{"formula": "MnCo3", "sg": "P-6m2", "xc": "DFT-r2SCAN", "atomic volume [Å^3/atom]": 11.5}